DFT results

formula; space group; system; method; result
trigonal Hf2V5Ni3; P-3m1; -; DFT-r2SCAN; cell volume per atom 14.4 A^3/atom
monoclinic CaGeP; P21/m; -; DFT-r2SCAN; net spin moment 0.00 Bohr magnetons per atom
triclinic TlCd5O(OH)6F5; P1; (112) face; r2SCAN+rVV10; surface energy 0.72 J/m^2
hexagonal Fe2CuGe; P63/mmc; -; DFT-r2SCAN; net spin moment 1.39 Bohr magnetons per atom
monoclinic Fe(OH)Br; C2/m; -; r2SCAN+U+rVV10; net spin moment 0.00 Bohr magnetons per atom
tetragonal NiPd5In2; I4mm; -; DFT-r2SCAN; "density ρ 11.00 g/cm^3; decomposition energy (negative if stable) 43 meV atom⁻¹; cohesive energy per atom 4.16 eV/atom; electronic DOS g(EF) 0.32 per eV per atom"
tetragonal CdIn4As4Te; I-4; -; r2SCAN+rVV10; "density ρ 5.64 g/cm^3; decomposition energy (negative if stable) 45 meV atom⁻¹; cohesive energy per atom 3.01 eV/atom"
PtTiSF6; Pmmn; -; r2SCAN+U+rVV10; ΔEf -2.25 eV/atom
rock-salt SnTe; -; (110) face; r2SCAN+rVV10; surface energy 0.41 J/m^2
triclinic RhTiS3; P1; -; r2SCAN+rVV10; cell volume per atom 16.8 A^3/atom
Mn4BeGaB4; Pmmm; -; DFT-r2SCAN; cell volume per atom 9.2 A^3/atom
trigonal BaNi9; P-3; (0001) face; DFT-r2SCAN; surface energy 0.28 J/m^2
orthorhombic Ca3Ru; Cmmm; -; DFT-r2SCAN; "density ρ 2.75 g/cm^3; decomposition energy (negative if stable) 134 meV atom⁻¹; cohesive energy per atom 3.00 eV/atom; electronic DOS g(EF) 0.63 per eV per atom"
orthorhombic Ca2CoFe2N3; Fddd; -; DFT-r2SCAN; computed Eg 0.00 eV
CuCoCr2Te6; Pmm2; -; r2SCAN+rVV10; ΔEf -0.30 eV/atom
orthorhombic Y2Ni2O5; Cmcm; -; r2SCAN+U; "density ρ 5.93 g/cm^3; decomposition energy (negative if stable) 147 meV atom⁻¹"
FePdSnGeS4; P21/c; -; r2SCAN+rVV10; net spin moment 0.00 Bohr magnetons per atom
trigonal Zr2TiMo4Se14; P312; -; r2SCAN+rVV10; cell volume per atom 23.5 A^3/atom
CuFeRh2O5; P-6m2; transition: Néel; HSE06 fit to orders; HSE06 Weiss constant from a fit to ordered spin states -1696 K
trigonal Ti4Mn6GeSi; P-3m1; j: 0.92, double counting: fixed, bands: pbesol, kelvin: 600; PBEsol+DMFT at 600 K with J = 0.92 eV and a fixed double counting, paramagnetic; "PM-state E_gap (DMFT) 0.0 eV; m*/m_band (DMFT) 1.95; DMFT Sommerfeld coefficient Cel/T per formula unit 54.2 mJ/(mol K²); largest screened local moment along one axis from paramagnetic DMFT 0.85 μB; largest DMFT instantaneous on-site magnetic moment (z component) 2.24 μB"
monoclinic AuVCl6; P21/c; -; r2SCAN+U+rVV10; cell volume per atom 24.5 A^3/atom
(NH4)4P4O12; Cmce; -; r2SCAN+rVV10; bulk modulus B0 34 GPa
orthorhombic BaZrWN4; P212121; -; DFT-r2SCAN; cell volume per atom 16.2 A^3/atom
Zn2ScAlS5; R3m; -; optB86b-vdW; cell volume per atom 20.1 A^3/atom